Computed values

In5P3AsSb (Cm) by PET-MAD-S 1.6 (machine-learned potential) → mean atomic volume 27.9 Å³ per atom
Li₃Zn (Fm3̄m) by DFT-HSE06 → density of electronic states g(E) within roughly 0.2 eV on either side of the Fermi level 0.393 states/eV per atom, mean Fermi speed 8.588 10⁵ m/s
Na₄BaSb₂ (R3̄m) by DFT-r2SCAN → static dielectric constant κ 17.9
CaPbTe₂ (R3̄m) by HISS → theoretical band gap 2.24 eV
CsRbHOCl (P1), -0.75% biaxial strain in the (001) plane by MACE-MPA-0 (machine-learned potential) → lowest Γ-point phonon frequency excluding acoustic modes (imaginary reported as negative) 39.24 cm⁻¹
BaMgOPo (P6₃mc) by DFT-HSE06 → theoretical minimum direct energy gap 2.534 eV
Hf6Nb2VIn3 (Cmmm) by DFT-PBEsol (remark: doubtful) → maximum spin magnetic moment on a single atom 1.004 μB
titanium orthosilicate (I4̄) by DFT-PBEsol → shear modulus (VRH average) 25.39 GPa, Young's modulus (Voigt–Reuss–Hill average) 70.36 GPa, c11 140.9 GPa, c12 73.41 GPa, c13 91.95 GPa